First-principles data

| Crystal | Space group | Case | Theory | Computed largest spacing between adjacent energy levels near the Fermi level [eV] | Computed energy gap between occupied and unoccupied states [eV] |
|---|---|---|---|---|---|
| IrSnSe | P21/c | Bi substituting for Sn, 1 in 12 | r2SCAN meta-GGA | 0.444 | 0.000 |